First-principles data

## TlCdRhF6 [P312, trigonal]
GGA-PBEsol results
volume: 17.9 Å³ per atom